First-principles data

crystal, space group, case, functional, remark, result
TlCu2Te2, I4/mmm, r2SCAN lattice parameters and atomic positions, DFT-PBEsol, -, ballistic conductance per area (across the (001) plane) 0.135 ×10¹⁵ S/m²; ballistic conductance per area (across the (100) plane) 0.352 ×10¹⁵ S/m²; ballistic conductance per area (across the (110) plane) 0.374 ×10¹⁵ S/m²; ballistic conductance per area (across the (101) plane) 0.343 ×10¹⁵ S/m²; ballistic conductance per area (across the (111) plane) 0.369 ×10¹⁵ S/m²
B27 TiSi, -, "structure optimized with r2SCAN, axes chosen so that a > c > b", DFT-r2SCAN, -, ballistic conductance per area (across the (111) plane) 0.243 ×10¹⁵ S/m²
half-Heusler MgAuSn, -, -, DFT-HSE06, not checked against measurements, ballistic conductance per area (across the (001) plane) 0.629 ×10¹⁵ S/m²; ballistic conductance per area (across the (110) plane) 0.616 ×10¹⁵ S/m²; ballistic conductance per area (across the (111) plane) 0.640 ×10¹⁵ S/m²; ballistic conductance per area (mean over all planes) 0.628 ×10¹⁵ S/m²
Mg2Ni3Si, R-3m, r2SCAN structure, DFT-PBEsol, -, ballistic conductance per area (across the (0001) plane) 0.662 ×10¹⁵ S/m²; ballistic conductance per area (across the (10-10) plane) 0.330 ×10¹⁵ S/m²; ballistic conductance per area (across the (11-20) plane) 0.323 ×10¹⁵ S/m²; ballistic conductance per area (across the (10-11) plane) 0.350 ×10¹⁵ S/m²
YAgSn, P6_3mc, r2SCAN lattice parameters and atomic positions, DFT-PBEsol, -, ballistic conductance per area (across the (0001) plane) 0.0769 ×10¹⁵ S/m²; ballistic conductance per area (across the (10-10) plane) 0.121 ×10¹⁵ S/m²; ballistic conductance per area (across the (11-20) plane) 0.125 ×10¹⁵ S/m²; ballistic conductance per area (across the (10-11) plane) 0.114 ×10¹⁵ S/m²
Cs, P6_3/mmc, r2SCAN lattice parameters and atomic positions, LAK, -, ballistic conductance per area (across the (0001) plane) 0.236 ×10¹⁵ S/m²; ballistic conductance per area (across the (10-10) plane) 0.233 ×10¹⁵ S/m²; ballistic conductance per area (across the (11-20) plane) 0.239 ×10¹⁵ S/m²; ballistic conductance per area (across the (10-11) plane) 0.232 ×10¹⁵ S/m²
A15 Nb3Pt, Pm-3n, r2SCAN structure, DFT-PBEsol, the lattice has imaginary phonons at 295 K in one or more functionals, ballistic conductance per area (across the (001) plane) 0.518 ×10¹⁵ S/m²; ballistic conductance per area (across the (110) plane) 0.550 ×10¹⁵ S/m²; ballistic conductance per area (across the (111) plane) 0.561 ×10¹⁵ S/m²
ScPt2Si, Cmcm, "at the r2SCAN equilibrium geometry, lattice constants ordered a < c < b", DFT-HSE06, -, ballistic conductance per area (across the (111) plane) 0.422 ×10¹⁵ S/m²
B19 AuCd, Pmma, -, DFT-PBEsol, not checked against measurements, ballistic conductance per area (across the (111) plane) 0.826 ×10¹⁵ S/m²; ballistic conductance per area (mean over all planes) 0.832 ×10¹⁵ S/m²
Ti2PbC MAX phase, -, -, r2SCAN + SOC, not checked against measurements, ballistic conductance per area (across the (0001) plane) 0.209 ×10¹⁵ S/m²; ballistic conductance per area (across the (10-10) plane) 0.672 ×10¹⁵ S/m²; ballistic conductance per area (across the (11-20) plane) 0.669 ×10¹⁵ S/m²; ballistic conductance per area (across the (10-11) plane) 0.663 ×10¹⁵ S/m²; ballistic conductance per area (mean over all planes) 0.558 ×10¹⁵ S/m²
LiRhAl2, Fm-3m, r2SCAN lattice parameters and atomic positions, r2SCAN + SOC, -, ballistic conductance per area (across the (001) plane) 0.892 ×10¹⁵ S/m²; ballistic conductance per area (across the (110) plane) 0.881 ×10¹⁵ S/m²; ballistic conductance per area (across the (111) plane) 0.895 ×10¹⁵ S/m²
NbRh, Pmma, "r2SCAN structure, axes b < c < a", DFT-PBEsol, -, ballistic conductance per area (across the (001) plane) 0.912 ×10¹⁵ S/m²; ballistic conductance per area (across the (100) plane) 0.719 ×10¹⁵ S/m²; ballistic conductance per area (across the (010) plane) 0.985 ×10¹⁵ S/m²; ballistic conductance per area (across the (110) plane) 0.991 ×10¹⁵ S/m²; ballistic conductance per area (across the (101) plane) 0.905 ×10¹⁵ S/m²; ballistic conductance per area (across the (011) plane) 1.05 ×10¹⁵ S/m²
La3Pd4, R-3, r2SCAN lattice parameters and atomic positions, DFT-r2SCAN, -, ballistic conductance per area (across the (0001) plane) 0.390 ×10¹⁵ S/m²; ballistic conductance per area (across the (10-10) plane) 0.247 ×10¹⁵ S/m²; ballistic conductance per area (across the (11-20) plane) 0.248 ×10¹⁵ S/m²; ballistic conductance per area (across the (10-11) plane) 0.365 ×10¹⁵ S/m²
ScNiP, Pnma, "DFT-r2SCAN optimised structure, b0 < a0 < c0", DFT-PBEsol, "its Fermi surface is small, so slight doping could change this greatly", ballistic conductance per area (across the (001) plane) 0.0314 ×10¹⁵ S/m²; ballistic conductance per area (across the (100) plane) 0.0261 ×10¹⁵ S/m²; ballistic conductance per area (across the (010) plane) 0.0480 ×10¹⁵ S/m²; ballistic conductance per area (across the (110) plane) 0.0440 ×10¹⁵ S/m²; ballistic conductance per area (across the (101) plane) 0.0302 ×10¹⁵ S/m²; ballistic conductance per area (across the (011) plane) 0.0449 ×10¹⁵ S/m²
K2SnBi, Pbcm, "relaxed using the r2SCAN functional, c the shortest axis and b the longest", r2SCAN + SOC, "without dispersion, so weakly bound layers or chains may lie too far apart", ballistic conductance per area (across the (111) plane) 0.0936 ×10¹⁵ S/m²
NiGa5, I4/mcm, r2SCAN lattice parameters and atomic positions, LAK, -, ballistic conductance per area (across the (001) plane) 0.513 ×10¹⁵ S/m²; ballistic conductance per area (across the (100) plane) 0.286 ×10¹⁵ S/m²; ballistic conductance per area (across the (110) plane) 0.263 ×10¹⁵ S/m²; ballistic conductance per area (across the (101) plane) 0.391 ×10¹⁵ S/m²; ballistic conductance per area (across the (111) plane) 0.353 ×10¹⁵ S/m²
Au2Ga, Cmc2_1, "at the r2SCAN equilibrium geometry, lattice constants ordered a < c < b", DFT-r2SCAN, -, ballistic conductance per area (across the (001) plane) 0.283 ×10¹⁵ S/m²; ballistic conductance per area (across the (100) plane) 0.321 ×10¹⁵ S/m²; ballistic conductance per area (across the (010) plane) 0.299 ×10¹⁵ S/m²; ballistic conductance per area (across the (110) plane) 0.319 ×10¹⁵ S/m²; ballistic conductance per area (across the (101) plane) 0.312 ×10¹⁵ S/m²; ballistic conductance per area (across the (011) plane) 0.289 ×10¹⁵ S/m²
Nb2CP MAX phase, -, r2SCAN lattice parameters and atomic positions, DFT-r2SCAN, -, ballistic conductance per area (across the (0001) plane) 0.635 ×10¹⁵ S/m²; ballistic conductance per area (across the (10-10) plane) 0.588 ×10¹⁵ S/m²; ballistic conductance per area (across the (11-20) plane) 0.582 ×10¹⁵ S/m²; ballistic conductance per area (across the (10-11) plane) 0.592 ×10¹⁵ S/m²
γ′-Pt3Al, -, r2SCAN lattice parameters and atomic positions, DFT-r2SCAN, the lattice has imaginary phonons at 295 K in one or more functionals, ballistic conductance per area (across the (001) plane) 0.773 ×10¹⁵ S/m²; ballistic conductance per area (across the (110) plane) 0.744 ×10¹⁵ S/m²; ballistic conductance per area (across the (111) plane) 0.763 ×10¹⁵ S/m²
Ni3Sn-type Mg3Cd, -, r2SCAN lattice parameters and atomic positions, r2SCAN + SOC, -, ballistic conductance per area (across the (0001) plane) 0.471 ×10¹⁵ S/m²; ballistic conductance per area (across the (10-10) plane) 0.515 ×10¹⁵ S/m²; ballistic conductance per area (across the (11-20) plane) 0.531 ×10¹⁵ S/m²; ballistic conductance per area (across the (10-11) plane) 0.519 ×10¹⁵ S/m²
Mg, Im-3m, r2SCAN lattice parameters and atomic positions, LAK, the lattice has imaginary phonons at 295 K in one or more functionals, ballistic conductance per area (across the (001) plane) 0.790 ×10¹⁵ S/m²; ballistic conductance per area (across the (110) plane) 0.812 ×10¹⁵ S/m²; ballistic conductance per area (across the (111) plane) 0.821 ×10¹⁵ S/m²
MgCo6Ge6, P6/mmm, r2SCAN lattice parameters and atomic positions, DFT-HSE06, -, ballistic conductance per area (across the (0001) plane) 0.732 ×10¹⁵ S/m²; ballistic conductance per area (across the (10-10) plane) 0.206 ×10¹⁵ S/m²; ballistic conductance per area (across the (11-20) plane) 0.206 ×10¹⁵ S/m²; ballistic conductance per area (across the (10-11) plane) 0.424 ×10¹⁵ S/m²
Nb2AlC MAX phase, -, r2SCAN lattice parameters and atomic positions, DFT-HSE06, -, ballistic conductance per area (across the (0001) plane) 0.255 ×10¹⁵ S/m²; ballistic conductance per area (across the (10-10) plane) 0.661 ×10¹⁵ S/m²; ballistic conductance per area (across the (11-20) plane) 0.670 ×10¹⁵ S/m²; ballistic conductance per area (across the (10-11) plane) 0.653 ×10¹⁵ S/m²
BaRu3Sn6, Cmcm, "relaxed using the r2SCAN functional, c the shortest axis and b the longest", DFT-PBEsol, -, ballistic conductance per area (across the (111) plane) 0.298 ×10¹⁵ S/m²
CaAuAl, Pnma, "r2SCAN structure, axes b < a < c", r2SCAN + SOC, -, ballistic conductance per area (across the (001) plane) 0.330 ×10¹⁵ S/m²; ballistic conductance per area (across the (100) plane) 0.274 ×10¹⁵ S/m²; ballistic conductance per area (across the (010) plane) 0.394 ×10¹⁵ S/m²; ballistic conductance per area (across the (110) plane) 0.373 ×10¹⁵ S/m²; ballistic conductance per area (across the (101) plane) 0.317 ×10¹⁵ S/m²; ballistic conductance per area (across the (011) plane) 0.396 ×10¹⁵ S/m²
rock-salt YSb, Fm-3m, r2SCAN structure, r2SCAN + SOC, "without dispersion, so weakly bound layers or chains may lie too far apart", ballistic conductance per area (across the (001) plane) 0.0957 ×10¹⁵ S/m²; ballistic conductance per area (across the (110) plane) 0.0970 ×10¹⁵ S/m²; ballistic conductance per area (across the (111) plane) 0.0988 ×10¹⁵ S/m²
Nb2B3, Cmcm, -, DFT-r2SCAN, not checked against measurements, ballistic conductance per area (across the (001) plane) 0.808 ×10¹⁵ S/m²; ballistic conductance per area (across the (100) plane) 0.712 ×10¹⁵ S/m²; ballistic conductance per area (across the (010) plane) 0.561 ×10¹⁵ S/m²; ballistic conductance per area (across the (110) plane) 0.709 ×10¹⁵ S/m²; ballistic conductance per area (across the (101) plane) 0.732 ×10¹⁵ S/m²; ballistic conductance per area (across the (011) plane) 0.805 ×10¹⁵ S/m²
Na2Au, I4/mcm, r2SCAN lattice parameters and atomic positions, DFT-HSE06, -, ballistic conductance per area (across the (001) plane) 0.669 ×10¹⁵ S/m²; ballistic conductance per area (across the (100) plane) 0.372 ×10¹⁵ S/m²; ballistic conductance per area (across the (110) plane) 0.330 ×10¹⁵ S/m²; ballistic conductance per area (across the (101) plane) 0.586 ×10¹⁵ S/m²; ballistic conductance per area (across the (111) plane) 0.542 ×10¹⁵ S/m²
YAu, Cmcm, "r2SCAN structure, axes a < c < b", DFT-r2SCAN, -, ballistic conductance per area (across the (001) plane) 0.465 ×10¹⁵ S/m²; ballistic conductance per area (across the (100) plane) 0.470 ×10¹⁵ S/m²; ballistic conductance per area (across the (010) plane) 0.432 ×10¹⁵ S/m²; ballistic conductance per area (across the (110) plane) 0.487 ×10¹⁵ S/m²; ballistic conductance per area (across the (101) plane) 0.511 ×10¹⁵ S/m²; ballistic conductance per area (across the (011) plane) 0.458 ×10¹⁵ S/m²
CsCl-type CaCd, -, r2SCAN lattice parameters and atomic positions, DFT-PBEsol, -, ballistic conductance per area (across the (001) plane) 0.597 ×10¹⁵ S/m²; ballistic conductance per area (across the (110) plane) 0.707 ×10¹⁵ S/m²; ballistic conductance per area (across the (111) plane) 0.761 ×10¹⁵ S/m²
L10 PdCd, -, -, DFT-r2SCAN, not checked against measurements, ballistic conductance per area (across the (001) plane) 0.814 ×10¹⁵ S/m²; ballistic conductance per area (across the (100) plane) 0.608 ×10¹⁵ S/m²; ballistic conductance per area (across the (110) plane) 0.519 ×10¹⁵ S/m²; ballistic conductance per area (across the (101) plane) 0.636 ×10¹⁵ S/m²; ballistic conductance per area (across the (111) plane) 0.613 ×10¹⁵ S/m²; ballistic conductance per area (mean over all planes) 0.636 ×10¹⁵ S/m²
Sc2RuIn, P4/mmm, r2SCAN lattice parameters and atomic positions, LAK, -, ballistic conductance per area (across the (001) plane) 0.460 ×10¹⁵ S/m²; ballistic conductance per area (across the (100) plane) 0.300 ×10¹⁵ S/m²; ballistic conductance per area (across the (110) plane) 0.339 ×10¹⁵ S/m²; ballistic conductance per area (across the (101) plane) 0.370 ×10¹⁵ S/m²; ballistic conductance per area (across the (111) plane) 0.375 ×10¹⁵ S/m²